Simulation summary

At the HSE06 on r²SCAN geometries level, a metal with a share of the trapped electrons at an O vacancy holding one H (charge -1; with two electrons trapped on metals) in InGaZnO4 (amorphous, quench rate = 3 K/ps) (remark: such values missed their lab check; a learned potential made the glass; most sites may ionize in a larger cell; some sites include a lasting rearrangement of the glass; most sites are probably less stable than at charge +1) shows a site-averaged magnitude of the ⁷¹Ga NMR quadrupolar coupling C_Q (14 such Ga sites) of 23.7 MHz, a magnitude of the weakest ⁷¹Ga NMR quadrupolar coupling C_Q among 14 such Ga sites of 8.9 MHz, an absolute ⁷¹Ga C_Q (highest of 14 sites where that metal is Ga) of 53.0 MHz and a 1σ site-to-site scatter of the unsigned ⁷¹Ga quadrupole coupling C_Q (e²qQ/h) for 14 sites where the atom in question is Ga of 11.2 MHz.